Simulation summary

We ran r²SCAN+rVV10 on Mn2Sb3O10 (C2/m) and found that its maximum on-site magnetic moment is 3.78 μB, its saturation magnetization is 0.00 T and its energy by which FM order is favored over the best competing order is -9 meV per magnetic atom.